Computed values

At the DFT (PBEsol) level, tetragonal NdNiO2 (space group #123) shows a formation energy from the elements of -2.16 eV/atom.
At the r2SCAN meta-GGA level, orthorhombic MgFeAg2 (space group #51) shows an average volume per atom of 16.3 A^3/atom.
According to r2SCAN meta-GGA, the (11-20) face of rhombohedral Mg2NbN3 (space group #161) has a surface formation energy of 1.63 J/m².
According to r2SCAN+U+rVV10, monoclinic CsRbCu4F12 (space group #5) has a formation energy from the elements of -2.09 eV/atom.
At the r2SCAN meta-GGA level, orthorhombic MnFe (space group #59) shows a density ρ of 7.32 g/cm^3, a decomposition energy (negative if stable) of 48 meV per atom, a cohesive energy of 3.90 eV/atom and a DOS(EF) of 0.41 per eV per atom.
According to diffusion Monte Carlo on cohesion (with LDA's fixed nodes, against r2SCAN), BaB3C2N (space group C2) has a ΔE_coh (DMC − DFT) of -0.08 eV/atom.
At the r2SCAN meta-GGA level, the (301) face of orthorhombic VMn2C (space group #62) shows a surface formation energy of 2.64 J/m².
At the r2SCAN meta-GGA level, monoclinic Ti4ON4 (space group #8) shows a density ρ of 4.74 g/cm^3, a decomposition energy (negative if stable) of 40 meV per atom, a cohesive energy of 6.59 eV/atom and a DOS(EF) of 0.33 per eV per atom.
At the r2SCAN meta-GGA level, the (20-25) face of rhombohedral Hf11N12 (space group #166) shows a surface formation energy of 1.92 J/m².
According to r2SCAN meta-GGA, monoclinic Mg3FeInN4 (space group #7) has an average volume per atom of 12.9 A^3/atom.
At the r2SCAN meta-GGA level, tetragonal ScRuSn2 (space group #136) shows a formation energy from the elements of -0.28 eV/atom.
According to r2SCAN meta-GGA, orthorhombic YZn2MoO6 (space group #29) has a density ρ of 5.64 g/cm^3, a decomposition energy (negative if stable) of 55 meV per atom, a cohesive energy of 5.34 eV/atom and a DOS(EF) of 0.12 per eV per atom.
At the HSE06 hybrid DFT level, MgGeP2 (space group Pna21) shows a formation energy from the elements of -0.38 eV/atom.
At the r2SCAN+rVV10 level, monoclinic Rb2CuPd2S4 (space group #6) shows a theoretical bandgap energy of 0.47 eV.
According to r2SCAN meta-GGA, LiCo5Mn6Si12N24 (space group P1) has a maximum on-site magnetic moment of 3.82 μB, a magnetization of 0.09 T and a FM stabilisation energy against the most favourable competing order of -193 meV per magnetic atom.
According to r2SCAN meta-GGA, orthorhombic K2TaTcO5F (space group #65) has a maximum on-site magnetic moment of 1.32 μB, a magnetization of 0.00 T and a FM stabilisation energy against the most favourable competing order of -429 meV per magnetic atom.
According to r2SCAN meta-GGA, triclinic Ti3Ag2Ge3 (space group #1) has an average volume per atom of 16.8 A^3/atom.
At the an optimally tuned hybrid (PBE-based) level, orthorhombic BeSiN2 (space group #26) shows a theoretical lowest direct band gap minus fundamental band gap from the optimally tuned hybrid of 0.61 eV, a tuned short-range Fock exchange fraction α of 29.6 % and a WF spread Ω for the orbital used to tune the hybrid of 1.22 Å².
According to the RPA on formation and cohesion (on r2SCAN's orbitals), K2BaTe2 (space group Cmc21) has a ΔEf^RPA of -1.52 eV/atom.
According to r2SCAN meta-GGA, cubic Ti6MnSb (space group #200) has an average volume per atom of 17.4 A^3/atom.
At the r2SCAN meta-GGA level, orthorhombic Y2TiN2 (space group #62) shows an average volume per atom of 15.7 A^3/atom.
According to r2SCAN meta-GGA, the (201) face of tetragonal Ti4MnGaAl2 (space group #123) has a surface formation energy of 1.69 J/m².
According to r2SCAN+U, rhombohedral CaCu3GeTc3O12 (space group #148) has a maximum on-site magnetic moment of 1.50 μB, a magnetization of 0.00 T and a FM stabilisation energy against the most favourable competing order of -158.3 meV per magnetic atom.
At the r2SCAN meta-GGA level, TaOsC (space group P3) shows a bulk modulus B of 336 GPa.
According to r2SCAN meta-GGA, tetragonal LiYV2O6 (space group #137) has a density ρ of 4.87 g/cm^3, a cohesive energy of 6.12 eV/atom and a DOS(EF) of 0.417 per eV per atom.
According to r2SCAN+rVV10, Cd2AsSe4F (space group P1) has a formation energy from the elements of -0.70 eV/atom.
According to r2SCAN+rVV10, trigonal AlVO4 (space group #152) has an average volume per atom of 14.6 A^3/atom.
According to r2SCAN+rVV10, trigonal In3P2 (space group #156) has an average volume per atom of 26.1 A^3/atom.
At the r2SCAN+rVV10 level, cubic B4AsP3 (space group #215) shows a bulk modulus B of 164 GPa.
According to r2SCAN meta-GGA, orthorhombic AcPtBi (space group #62) has a density ρ of 12.17 g/cm^3, a decomposition energy (negative if stable) of 7 meV per atom, a cohesive energy of 4.89 eV/atom and a DOS(EF) of 0.12 per eV per atom.
According to r2SCAN+rVV10, the (104) face of orthorhombic KNaMn4As2Te2 (space group #38) has a surface formation energy of 0.61 J/m².
According to r2SCAN meta-GGA, tetragonal InBi (space group #136) has a theoretical bandgap energy of 0.00 eV.